formula & space group & theory & volume [Å³ per atom] \\
\hline
PbHg3Te4 & P-43m & HSE & 38.5 \\